First-principles data

Q: What does r2SCAN+rVV10 give for initially bare W(110), after adsorbing 28.3 H per nm² (0.85 nm² cell) (remark: from a provisional projection)?
A: The mean H-W ICOHP for added H bonded to 2 W is -2.07 eV and the mean hydrogen–tungsten bond order (ICOBI) for added hydrogen bound to 2 W is 0.29.